DFT results

wolframite-type scandium tantalate, substitutional gold impurity at the scandium site, 1 in 4 by GGA-PBEsol => net magnetic moment of the simulation cell (spin only) 1.996 μ_B, largest atomic spin magnetic moment 0.865 μ_B
Fe5Pt3 (Cmmm, No. 65), neutral iron-on-platinum antisite (next to 8 Fe and 4 Pt), 32-atom cell by r²SCAN => mean outward NN displacement Δr around the defect -0.017 angstrom, largest atomic shift in the host crystal 0.044 angstrom
geikielite (magnesium titanate) (R-3, No. 148), (10-11)-oriented surface, 12.5 Å film by r2SCAN+D3(BJ) => surface energy per unit area 1.8 J/m^2
ScTiP(1 0 0) (P4/nmm, No. 129), 13.0 Å film by r²SCAN => vacuum work function 3.8 eV
Li3Ag2Cu (Amm2, No. 38) by r²SCAN => calculated bandgap energy 0.0 eV
MgNi2Sb (Fm-3m, No. 225) by r2SCAN+rVV10 => N(E) within ~0.4 eV of EF 0.437 states/eV per atom
Ti3MoCo2Ge3 (Amm2, No. 38) by SevenNet-0 (machine-learned potential) => formation enthalpy -0.6 eV/atom
Ga3Al2N2P3 (Cm, No. 8) by r²SCAN => cell length a 11.95 angstrom, unit-cell parameter b 3.562 angstrom, unit-cell edge length c 8.741 angstrom
ordered Cd0.75Zn0.25S (P3m1, No. 156), neutral cadmium vacancy (site 1 of 6), 48-atom cell, from the pure elements by GGA-PBEsol => ΔEf 3.9 eV
ScPtNiGa (P63mc), (10-10) surface, 3.6 Å film by GGA-PBEsol => vacuum work function 3.8 eV
CaPd2Ga3 (P6/mmm, No. 191), substitutional aluminum impurity at the gallium site, 1 in 18 by r²SCAN => cell length a 5.388 angstrom, unit-cell edge length c 4.220 angstrom, ⟨d⟩ from the doped site to its 8 NNs 2.637 angstrom, change in average atomic volume 0.020 %
TaWMo2 (P4/mmm), neutral W vacancy, 32-atom cell, from the pure elements by r²SCAN => ΔEf 4.6 eV
Mg3AuZn8 (Cm, No. 8), neutral gold-on-zinc antisite (site 3 of 4), 36-atom cell, from the pure elements by GGA-PBEsol => ΔEf -0.8 eV
InGaAl4Sb6 (Pm, No. 6), neutral aluminum-on-indium antisite, 48-atom cell by evGW0@r2SCAN => calculated widest gap in the density of states around EF 1.493 eV, calculated ε(lowest unoccupied) − ε(highest occupied) 1.493 eV
IrCu2 (P-3m1, No. 164), substitutional silver impurity at the copper site, 1 in 18 by LDA => N(E) within ~0.4 eV of EF 0.678 states/eV per atom
ScAgCuIn (F-43m), (110) surface, 9.2 Å film by AM05 => vacuum work function 3.8 eV